V_O-2H complex in a-In2O3, mean over sites; HISS (remark: a learned potential made the glass; not checked against measurements; in r2SCAN it would probably ionise first at some sites); minimum single-hop activation energy for 2 M–H → M–H + OH (q = 0): 1.41 eV; minimum one-step diffusion barrier for H hopping between metal neighbors in the 0 charge state: 0.71 eV
the reaction Ru(dmpd)* → Ru(CH3C(CH2)CC(CH2)CH3)* + H* on Ru(10-11), dmpd: 2,4-dimethylpentadienyl; rev-vdW-DF2 (remark: this method puts whole depositions too far uphill); reaction energy with each species adsorbed separately: -0.23 eV